DFT results

formula; space group; system; functional; remark; isotropic ¹⁷⁷Hf hyperfine coupling a [MHz]; axial ¹⁷⁷Hf hyperfine coupling b (A∥ = a + 2b) [MHz]
monoclinic HfO2; P21/c; W on Hf's site next to a vacancy of O, charge +1, spin 1/2, on the O site with 4 Hf at a mean 2.20 Å, about C1 symmetry, nucleus: Hf with 7 O at 2.03 to 2.26 Å, 3.55 Å from the atom with the most spin; DD-PBE0 on HSE06 geometries; "hardly checked against measurements for such a metal; the isotropic part lacks core polarization"; 8.80; 0.54
hafnon (HfO4Si); -; F_O-Si_Hf pair, charge 0, spin 1/2, about C1 symmetry, nucleus: Hf with 8 O at 2.05 to 2.30 Å, 3.17 Å from the atom with the most spin; PBEsol on HSE06 geometries; the isotropic part lacks core polarization; 2.82; 0.19
HfZrO4; Pc; Ag on Hf's site, polar orthorhombic phase, Hf and Zr in alternate (001) planes, charge -2, spin 1/2, about C1 symmetry, nucleus: Hf with 7 O at 2.05 to 2.26 Å, 3.7 Å from the atom with the most spin; r2SCAN on HSE06 geometries; "hardly checked against measurements for such a metal; the isotropic part lacks core polarization"; 2.30; 0.88
β-N4Si3; -; C_Si-Hf_Si pair, charge -1, spin 1/2, about Cs symmetry, nucleus: Hf with 5 N at 2.01 to 2.30 Å, part of the defect, 2.97 Å from the atom with the most spin; PBEsol on HSE06 geometries; the isotropic part lacks core polarization; 49.7; -1.07